crystal	space group	functional	formation energy [eV per atom]
Ca5ClCs2F11	Cmmm, #65	r2SCAN meta-GGA	-3.8
Mn3O16Si6	P1, #1	r²SCAN+U+rVV10	-2.8
YNi4PSe4	P3	r²SCAN+rVV10	-0.8
Li2P3SSc3	P3m1, #156	r2SCAN meta-GGA	-1.6
AgGa3Y4	Imma, #74	r2SCAN meta-GGA	-0.6
Al2O5Sn	C2/c, #15	r²SCAN+rVV10	-2.8
InVF6	R-3	r2SCAN meta-GGA	-3.1
CuO7TaW	C2/c, #15	r²SCAN+rVV10	-2.2
In2NbO5	Cm, #8	r2SCAN meta-GGA	-2.2
Ni6Ir	C2/m	r2SCAN meta-GGA	0.0
Co3Ni4	Cmcm, #63	r2SCAN meta-GGA	0.0
O5TaW	C2/c, #15	r²SCAN+U	-2.6